According to DFT-r2SCAN, FeB-type YPt has a bulk modulus B0 of 111 GPa.

At the DFT-r2SCAN level, SrTiO (P4/nmm) shows an E_form of -1.91 eV atom⁻¹.